At the ωB97M-V//r2SCAN+rVV10 level, the reaction [C2H3O2]* + HfCp(OMe)3 → OMe* + [C2H3O2]Hf(C5H5)(OMe)2* (HfCp(OMe)3 = (cyclopentadienyl)trimethoxohafnium) at a full inhibitor layer of acetic acid (bound by AcOH + OH* → C2H3O2* + H2O; 6.7 per nm²), less one molecule per cell, on amorphous HfO2 film surface with an areal OH density of 6.7/nm² (1.19 nm² cell) (remark: not checked against measurements; one patch of a glass that a learned potential made) shows a reaction energy (from the separated reactants to the adsorbed products) of -1.73 eV.
At the transition-state theory on optB88-vdW//r2SCAN+rVV10 level, the reaction O-[C10H23Si]* + MoO2Cl2 → O-MoOCl2(O[C10H23Si])* at a full inhibitor layer of (dimethylamino)dimethyl(octyl)silane (bound by SiMe2(nOct)(NMe2) + H* → SiC10H23* + C2H7N; 2.8 per nm²), less one molecule per cell, on amorphous SiO2 film surface with an areal OH density of 4.1/nm² (1.45 nm² cell, gas at 10 Pa) (remark: not checked against measurements; one patch of a glass that a learned potential made; the product can fall back, so it assumes a further step that takes 1 s; the reference layer relaxed to a lower form; the slab has a lower form; with estimated vibrations) shows a log10 of the net rate per site in s⁻¹, ignoring competing reactions (250 °C) of -10.9, a log10 of the net rate per site in s⁻¹, ignoring competing reactions (400 °C) of -11.0 and a log10 of the net rate per site in s⁻¹, ignoring competing reactions (550 °C) of -11.7.
According to rev-vdW-DF2//r2SCAN+rVV10, the reaction Ru(EtCp)2 → C14H17Ru* + H* (by C-H scission; Ru(EtCp)2 = bis(ethylcyclopentadienyl)ruthenium) at a full inhibitor layer of phenol (bound by phenol → C6H5O* + ½ H2; 2.5 per nm²), less one molecule per cell, on clean (0001) facet of Ru (1.57 nm² cell) (remark: not checked against measurements; an unconfirmed saddle) has a transition-state energy (relative to the separated reactants) of 0.05 eV, an activation barrier (from the adsorbed state) of 0.93 eV and a shift of the transition-state energy by the inhibitor (inhibited less uninhibited surface, each at its best site) of 1.88 eV.
According to r2SCAN+rVV10, the reaction Hf(MeCp)2Me2 → C14H19Hf* + H* (by C-H scission, on the surface's metal atoms; Hf(MeCp)2Me2 = dimethylbis(methylcyclopentadienyl)hafnium) on bare TiN(100) surface (1.78 nm² cell) has a C-H distance at the transition state (a bond that the reaction breaks) of 1.47 Å, a lower bound on the transition state's imaginary frequency of 1125 cm-1 and a zero-point correction to the transition-state energy (relative to the separated reactants) of -0.19 eV.
At the optB88-vdW//r2SCAN+rVV10 level, the reaction C2H5S2* → C2H4S + SH* at a full inhibitor layer of 1,2-ethanedithiol (bound by ethanedithiol → C2H5S2* + ½ H2; 6.1 per nm²) on clean (111) facet of Cu (1.48 nm² cell) (remark: r2SCAN+rVV10 missed its lab check on layers' densities and losses) shows a reaction energy (to the adsorbed products) of 0.93 eV, a reaction energy (to the separated products) of 1.52 eV and a desorption energy of the gaseous product of 0.59 eV.